formula  space group  case  functional  remark  result
SrHo2CuO5  Pnma  -  r2SCAN meta-GGA  has imaginary modes  largest imaginary phonon frequency -68 cm^-1; largest phonon frequency in the Brillouin zone 650 cm^-1; ω_LO,max at Γ 650 cm^-1
trirutile MgSb2O6  -  T/K = 300  r2SCAN meta-GGA  -  size of cubic forces relative to harmonic forces in per cent for classical thermal motion 13; 100 × τ_4ph⁻¹/τ_total⁻¹ for heat-carrying modes 3; coherence contribution to lattice thermal conductivity in percent 1